- Be4NiHf [P-6m2, no. 187]: the bands' velocities (r²SCAN, with PBEsol's spin-orbit correction) plasma energy in r2SCAN, with any correction for spin-orbit coupling 4.46 eV
- Al2AuTh [Cmcm, no. 63]: the bands' velocities (r²SCAN, with PBEsol's spin-orbit correction) plasma energy in r2SCAN, with any correction for spin-orbit coupling 3.83 eV
- SnInBa [P3m1, no. 156], spin-orbit: if heavy: the bands' velocities (r²SCAN, with PBEsol's spin-orbit correction) plasma energy in r2SCAN, with any correction for spin-orbit coupling 3.15 eV
- TaTi2Si2 [P4/mbm, no. 127]: the bands' velocities (r²SCAN, with PBEsol's spin-orbit correction) plasma energy in r2SCAN, with any correction for spin-orbit coupling 3.46 eV